When the C_Si–Hᵢ complex in 4H-silicon carbide (k configuration on the Si sublattice, M(q = 0) = 1 μ_B, M(q = -1) = 0 μ_B) is calculated with HSE (remark: such energies were too low in their lab check), the vertical luminescence energy for conduction-band electron capture, initial defect charge 0 is 0.09 eV, the vertical defect-to-conduction-band transition energy, initial charge -1 is 1.36 eV, the classical (Franck-Condon) emission energy for radiative hole capture at charge -1 is 1.78 eV and the optical ionization energy (vertical) for hole detrapping from charge 0 is 3.05 eV.
We ran HISS on Cd on Si's site in α-quartz SiO2 (space group P3221) (net spin 4 μB at charge +2 and 3 μB at charge +1, in a metastable form at charge +1) (remark: the same atoms are lower as another defect; the spin is unsure; such values missed their lab check) and found that its vertical luminescence energy for conduction-band electron capture, initial defect charge +2 is 6.79 eV and its optical ionization energy (vertical) for hole detrapping from charge +2 is 2.19 eV.
We ran HISS on a C_O center in monoclinic hafnium oxide (O site in a shell of 3 Hf, mean radius 2.08 Å, charge states +6 and +5 with net moments of 0 μB and 1 μB respectively) (remark: it has rearranged away from the named sites; one charge is never the lowest (negative U); an unsure charge correction; such values missed their lab check) and found that its vertical luminescence energy for conduction-band electron capture, initial defect charge +6 is 1.48 eV and its vertical defect-to-conduction-band transition energy, initial charge +5 is 5.68 eV.
We ran r²SCAN on a Hg_Ga center in IGZO (InGaZnO₄) (space group P2/m) (no cation disorder, net spin moment per supercell 1 μB in charge state 0 and 0 μB in charge state -1) (remark: such energies were too low in their lab check) and found that its vertical luminescence energy for conduction-band electron capture, initial defect charge 0 is 0.55 eV and its optical ionization energy (vertical) for hole detrapping from charge 0 is 1.25 eV.
We ran r²SCAN on Si on Zr's site in monoclinic ZrO2 (space group P21/c) (net spin 1 μB at charge +1 and 0 μB at charge 0, in a metastable form at charge +1) (remark: such energies were too low in their lab check) and found that its vertical luminescence energy for conduction-band electron capture, initial defect charge +1 is 2.82 eV.
When a S_O center in α-alumina (space group R3̄c) (total magnetic moment 1 μB for q = +5 and 0 μB for q = +4) is calculated with r²SCAN (remark: it has rearranged away from the named sites; an unsure charge correction; such energies were too low in their lab check), the vertical luminescence energy for conduction-band electron capture, initial defect charge +5 is 5.37 eV and the optical ionization energy (vertical) for hole detrapping from charge +5 is 1.78 eV.
We ran HISS on an Al_Si center in sinoite (disilicon dinitride oxide) (total magnetic moment 1 μB for q = 0 and 0 μB for q = -1) (remark: such values missed their lab check) and found that its vertical luminescence energy for conduction-band electron capture, initial defect charge 0 is 4.96 eV, its vertical defect-to-conduction-band transition energy, initial charge -1 is 7.24 eV, its classical (Franck-Condon) emission energy for radiative hole capture at charge -1 is 0.19 eV and its optical ionization energy (vertical) for hole detrapping from charge 0 is 2.47 eV.
We ran DD-r2SCAN on the Ca_Ga–Hᵢ complex in wurtzite gallium nitride (space group P6₃mc) (total magnetic moment 1 μB for q = +1 and 0 μB for q = 0) (remark: such values missed their lab check) and found that its vertical luminescence energy for conduction-band electron capture, initial defect charge +1 is 2.68 eV and its optical ionization energy (vertical) for hole detrapping from charge +1 is 1.01 eV.